DFT results

We ran optB86b-vdW on Na2AgBr3 (space group P4/nmm) and found that its mean atomic volume is 25.3 Å³/atom. We ran r2SCAN meta-GGA on CsPO3 (space group Pnma) and found that its ε_elec from r2SCAN is 2.31.